DFT results

compound & space group & method & shear modulus [GPa] & tensile modulus [GPa] \\
\hline
SrHfTeO$_6$ & No. 149 & DFT-r2SCAN & 46 & 119 \\